Computed values

delafossite YCuO2 (space group No. 166) by DFT-HSE06 → calculated largest spacing between adjacent energy levels near the Fermi level 3.932 eV, calculated HOMO-LUMO gap 3.932 eV [expt.: YCuO2 (phase not stated): optical gap = 3.5 eV]
tetragonal Sr2CoPtO6 (space group No. 87), (100)-oriented surface, 7.9 Å thick film by DFT-PBEsol → mean nearest-neighbour (NN) spacing 1.994 Å, slab thickness between the outermost nuclei 7.514 Å, smallest interatomic separation 1.666 Å
cubic BaSrLaFeO6 (space group No. 216) by DFT-r2SCAN (remark: not the ground state) → maximum site-projected spin moment 2.658 Bohr magnetons
tetragonal LaCuOTe (space group No. 129), neutral La monovacancy, relative to the pure elements, supercell of 32 atoms by SevenNet-0 (machine-learned potential) → ΔEf 6.65 eV
monoclinic LaCrOSe2 (space group No. 12), Pt replacing Cr (12-fold site), substitution level 1/6 by DFT-PBEsol → a-axis lattice constant 11.63 Å, lattice parameter b 3.874 Å, cell parameter along the c axis 8.215 Å, average distance from the dopant site to its 2 nearest neighbors 2.040 Å, change in average atomic volume 0.790 %
monoclinic Sr2P2O7 (space group No. 12), (110)-oriented surface, 17.0 Å thick film by N12 → E_vac − E_VBM 5.33 eV
Mn7PdN2 (space group P4/mmm), Cl substituting for N, 1 in 8 by PET-OMat-S (machine-learned potential) → substitution energy E_sub 4.39 eV
Sr3Ti2O6 (space group I4/mmm), N substituting for O (next to 1 Ti), 3.33% N by DFT-r2SCAN → electronic DOS in a window of about ±0.4 eV centered on the Fermi energy 0.313 states/eV per atom
tetragonal ordered InP0.5As0.5 (space group No. 123), (110)-oriented surface, 8.3 Å thick film by DFT-r2SCAN → mean nearest-neighbour (NN) spacing 2.732 Å, slab thickness between the outermost nuclei 5.881 Å, smallest interatomic separation 2.636 Å
trigonal ordered HfTe0.5S1.5 (space group No. 164) by PET-MAD-S 1.6 (machine-learned potential) (remark: doubtful: it includes the strain energy of another functional's geometry) → excess enthalpy over a mechanical mixture of P-3m1 HfS2 and P-3m1 HfTe2 4.326 meV atom⁻¹
antiperovskite MgCo3C, Pb replacing Mg, substitution level 1/8 by rev-vdW-DF2 → spin polarization near the Fermi level -19.64 %, maximum site-projected spin moment 0.339 Bohr magnetons
Ir4Zn5, film, in (110) orientation,, slab thickness ca. 11 Å, Miller indices {100} referred to the underlying cubic lattice by DFT-HSE06 → calculated bandgap energy 0.00 eV